Calculated properties

Q: What does PBEsol on HSE06 geometries give for the O$_{i}$–Ti$_{Si}$ complex in 4H-silicon carbide [P6$_3$mc, hexagonal] (4H polytype, charge -1, spin 1/2, on the quasi-cubic site of Si, about Cs symmetry, nucleus: C with 4 Si at 1.87 to 1.89 Å, 3.5 Å from the atom with the most spin, mean of 2 alike) (remark: this charge is never the stable one; sensitive to the k-mesh)?
A: The isotropic HFCC for ¹³C is 22.5 MHz, the dipolar part of the ¹³C hyperfine interaction, (A∥ − A$_{iso}$)/2 is 0.54 MHz and the spin-up minus spin-down electron count in the atom's Voronoi cell is 0.018 electrons.

Task: estimate the PBEsol on HSE06 geometries result for the point defect Os$_{C}$ in diamond (carbon) (charge +1, spin 1/2, about D2d symmetry, nucleus: C with 4 C at 1.54 to 1.56 Å, 2.97 Å from the atom with the most spin, mean of 4 alike) (remark: not a gapped ground state in this method).
Answer: isotropic HFCC for ¹³C -0.57 MHz, dipolar part of the ¹³C hyperfine interaction, (A∥ − A$_{iso}$)/2 0.62 MHz and spin-up minus spin-down electron count in the atom's Voronoi cell 0.002 electrons

Q: What does PBEsol on HSE06 geometries give for the Ti$_{Ga}$–C$_{O}$ complex in β-gallium oxide [C2/m, monoclinic] (charge 0, spin 1/2, on the Ga site with 6 O at a mean 2.00 Å and the O site with 3 Ga at a mean 1.87 Å, about Cs symmetry, nucleus: C with 2 Ga at 1.89 Å and 1 Ti at 1.91 Å, part of the defect and with the most spin) (remark: this charge is never the stable one)?
A: The isotropic HFCC for ¹³C is 48.9 MHz, the dipolar part of the ¹³C hyperfine interaction, (A∥ − A$_{iso}$)/2 is 52.6 MHz and the spin-up minus spin-down electron count in the atom's Voronoi cell is 0.622 electrons.

Q: What does DD-PBE0 on HSE06 geometries give for C on O's site next to Nb on Zr's site in monoclinic ZrO2 [P21/c] (charge 0, spin 1/2, on the O site with 4 Zr at a mean 2.21 Å, about C1 symmetry, nucleus: C with 1 Nb at 2.01 Å and 3 Zr at 2.27 to 2.38 Å, part of the defect and with the most spin) (remark: this charge is never the stable one)?
A: The isotropic HFCC for ¹³C is 30.2 MHz, the dipolar part of the ¹³C hyperfine interaction, (A∥ − A$_{iso}$)/2 is 56.4 MHz and the spin-up minus spin-down electron count in the atom's Voronoi cell is 0.688 electrons.

Task: estimate the r2SCAN on HSE06 geometries result for the F$_{O}$–C$_{O}$ complex in alpha-alumina (charge 0, spin 1/2, about C1 symmetry, nucleus: C with 4 Al at 1.90 to 1.97 Å, part of the defect and with the most spin) (remark: in a test radical the isotropic part was over 25% off the all-electron value).
Answer: isotropic HFCC for ¹³C 84.4 MHz and dipolar part of the ¹³C hyperfine interaction, (A∥ − A$_{iso}$)/2 66.3 MHz

Task: estimate the r2SCAN on HSE06 geometries result for the Mg$_{Hf}$–C$_{O}$ complex in hafnium oxide [Pca2$_1$, orthorhombic] (charge +1, spin 1/2, on the O site with 3 Hf at a mean 2.10 Å, about C1 symmetry, nucleus: C with 2 O at 1.39 to 1.41 Å, 1 Mg at 2.22 Å and 1 Hf at 2.26 Å, part of the defect and with the most spin) (remark: the electron may be partly the host's own; in a test radical the isotropic part was over 25% off the all-electron value).
Answer: isotropic HFCC for ¹³C 127 MHz and dipolar part of the ¹³C hyperfine interaction, (A∥ − A$_{iso}$)/2 65.2 MHz

Q: What does DD-PBE0 on HSE06 geometries give for Al on Zr's site next to C on O's site in HfZrO4 [Pc] (polar orthorhombic phase, Hf and Zr in alternate (001) planes, charge 0, spin 1/2, on the O site with 1 Hf and 2 Zr at a mean 2.11 Å, about C1 symmetry, nucleus: C with 1 O at 1.48 Å, 1 Al at 1.94 Å and 1 Hf at 2.31 Å, part of the defect and with the most spin)?
A: The isotropic HFCC for ¹³C is 80.2 MHz, the dipolar part of the ¹³C hyperfine interaction, (A∥ − A$_{iso}$)/2 is 67.5 MHz and the spin-up minus spin-down electron count in the atom's Voronoi cell is 0.749 electrons.